First-principles data

compound, space group, system, theory, remark, result
tetragonal Nb₂Cu, No. 129, -, r²SCAN, -, atomic volume 16.1 Å³ per atom
Mg5In, C2/m, "Ca substituting for Mg (site 3 of 3), 1 in 45", GGA-PBEsol, -, substitution energy -0.13 eV
rhombohedral Ti₃VTe₈, No. 166, "neutral Ti monovacancy, 24 atoms/cell", rVV10, -, DOS near E_F (about ±0.4 eV) 0.629 states/eV per atom; spin polarization near E_F 21.40 %; net μ_spin per cell 2.388 μ_B; largest single-site spin moment (m_max) 1.480 μ_B
rhombohedral LaYBiTe, No. 160, "Se substituting for Te, substituted fraction x = 1/7", r²SCAN, -, a-axis length 4.518 Å; c 22.09 Å; average bond length at the dopant site (6 nearest neighbors) 3.084 Å; volume change per atom -1.275 %
orthorhombic Cs₄F₃Br, No. 47, -, GGA-PBEsol, -, theoretical E_gap 4.45 eV
Ta2Nb4C3, Cm, "W substituting for Nb (site 4 of 4), 1 in 12", PET-OMAD-S (machine-learned potential), -, substitution energy 0.59 eV
tetragonal CrCuAl₂, No. 123, "neutral Cu on the Al site, 32-atom supercell, referenced to the pure elements", optB88-vdW, doubtful: it includes the strain energy of another functional's geometry, defect formation energy 0.67 eV
tetragonal ordered W₁.₅Mo₀.₅Cr, No. 123, "(1 0 1)-oriented surface, 11.6-Å-thick slab", GGA-PBEsol, -, theoretical E_gap 0.00 eV
monoclinic ordered Mg₂SeI₀.₅Br₁.₅, No. 8, -, PET-OMAD-S+D3(BJ) (machine-learned potential), -, formation enthalpy -1.52 eV per atom
orthorhombic ScVSb, No. 62, -, r²SCAN, -, theoretical E_gap 0.00 eV
orthorhombic Fe₅Co₆Al, No. 71, "(0 0 1)-oriented surface, 11.9-Å-thick slab", GGA-PBEsol, -, work function 5.06 eV
Fe3Co2Pt3Ni4, Pm, "neutral Pt vacancy (next to 3 Co, 4 Fe, 1 Ni and 4 Pt), 24-atom cell, from the pure elements", GGA-PBEsol, -, defect formation energy 2.01 eV
Hf6TiC5N2, Cm, -, N12, "doubtful: the average over energy may be far from the value at the Fermi level itself, and can even change the other way", DOS near E_F (about ±0.4 eV) 0.199 states/eV per atom
ZrSn3SSe7, P1, "neutral Sn interstitial, 24-atom cell, from the pure elements", N12, doubtful: it includes the strain energy of another functional's geometry, defect formation energy -0.47 eV
hexagonal LaPdP, No. 194, "(112̄0)-oriented surface, 8.5-Å-thick slab", GGA-PBEsol, -, DOS near E_F (about ±0.2 eV) 0.365 states/eV per atom
SrIrO4, C2/c, -, MACE-MPA-0 (machine-learned potential), without LO-TO splitting, highest phonon wavenumber at q = 0 (without LO–TO splitting) 687 cm^-1